## CaZrSb (space group I4/mmm)
r²SCAN+rVV10 results
states at Fermi level with spin-orbit coupling: 0.77 per eV per atom

## tetragonal GaSb2O6 (space group P4_2/mnm, no. 136)
r2SCAN meta-GGA results
states at Fermi level with spin-orbit coupling: 0.18 per eV per atom

## rhombohedral Au12Cu6Ni (space group R-3, no. 148)
r2SCAN meta-GGA results
states at Fermi level with spin-orbit coupling: 0.34 per eV per atom

## TbPuPBr2 (space group P3m1)
r²SCAN+rVV10 results
states at Fermi level with spin-orbit coupling: 0.42 per eV per atom

## monoclinic Y4GeTe2S (space group P2/m, no. 10)
r²SCAN+rVV10 results
states at Fermi level with spin-orbit coupling: 0.35 per eV per atom

## cubic ZnIrNiTa (space group F-43m, no. 216)
r2SCAN meta-GGA results
states at Fermi level with spin-orbit coupling: 0.09 per eV per atom
cohesive energy with spin-orbit coupling: 5.41 eV/atom

## orthorhombic ordered Hf0.5Zr2.5Al (space group Pbam, no. 55)
r2SCAN meta-GGA results
states at Fermi level with spin-orbit coupling: 0.71 per eV per atom
cohesive energy with spin-orbit coupling: 5.44 eV/atom

## rhombohedral Sn2ZnCa4 (space group R-3m, no. 166)
r2SCAN meta-GGA results
states at Fermi level with spin-orbit coupling: 0.06 per eV per atom

## Mg2In3Sn4 (space group C2/m)
r2SCAN meta-GGA results
states at Fermi level with spin-orbit coupling: 0.34 per eV per atom

## tetragonal Al2Pt2Ce (space group P4/nmm, no. 129)
r2SCAN meta-GGA results
states at Fermi level with spin-orbit coupling: 0.77 per eV per atom

## monoclinic Zn2AuCu2Ni2 (space group C2/m, no. 12)
r2SCAN meta-GGA results
states at Fermi level with spin-orbit coupling: 0.47 per eV per atom

## tetragonal InZn4Pt3La2 (space group P-4m2, no. 115)
r2SCAN meta-GGA results
states at Fermi level with spin-orbit coupling: 0.54 per eV per atom

## hexagonal In3Hf4 (space group P6/mmm, no. 191)
r2SCAN meta-GGA results
states at Fermi level with spin-orbit coupling: 0.29 per eV per atom

## orthorhombic GaZn3Hf2 (space group Pmm2, no. 25)
r2SCAN meta-GGA results
states at Fermi level with spin-orbit coupling: 0.39 per eV per atom

## tetragonal Pt6MnZr (space group P4/mmm, no. 123)
r2SCAN meta-GGA results
states at Fermi level with spin-orbit coupling: 0.69 per eV per atom
cohesive energy with spin-orbit coupling: 5.76 eV/atom

## monoclinic IrTl2Na2O6 (space group C2/m, no. 12)
r2SCAN meta-GGA results
states at Fermi level with spin-orbit coupling: 0.28 per eV per atom